Simulation summary

When K2La2BiSb [Imm2] (1 + 1 superlattice) is calculated with PBEsol, the mean bond length at the Sb site for 9-fold coordination is 3.483 Å.